DFT results

1. bare diamond(100), with symmetric dimers (2×1), Al atom (in CH2AlCl; bonded to C and Cl, and to C of the surface) of reacted AlMe2Cl (split into CH2AlCl (on C), CH3 (on C) and H (on C)), areal coverage of 0.99 per square nanometer: r2SCAN+rVV10 (remark: other products may be lower) bonded Al–C distance 1.96 Å, bonded Al–Cl distance 2.08 Å, d(Al–C_surf) 1.96 Å, height relative to the topmost heavy atom of the surface before adsorption 1.9 Å
2. O-precovered Ru(0001) (0.25 ML, hcp sites, 2×2), Al atom (bonded to C and 2 Cl, and to O of the surface) of intact adsorbed AlMeCl2, areal coverage of 0.99 per square nanometer: r2SCAN+rVV10 bonded Al–C distance 1.92 Å, bonded Al–Cl distance 2.27 Å, d(Al–O_surf) 1.77 Å, height relative to the topmost heavy atom of the surface before adsorption 1.7 Å